Calculated properties

Crystal	Case	Theory	Remark	Binding energy offset of the titanium 2p3/2 photoemission peak from the substrate's own peak [eV]	Ti 2p3/2 initial-state shift vs. the substrate line [eV]	ΔBE_final(Ti 2p3/2) vs. substrate peak [eV]
clean (101) face of TiO₂ in the anatase structure	surface Ti atom (bonded to 5 O, and to Cl of the adsorbate; 0.8 Å below the adsorbate-free surface's top heavy atom) beside intact adsorbed Si2Cl6, adsorption density 0.86 nm⁻²	r²SCAN ΔSCF on r²SCAN+rVV10 geometries	its lab check passed, but had no case like this; at best metastable, as a reacted form is lower; less sure for a transition metal in a compound	-0.13	-0.29	0.16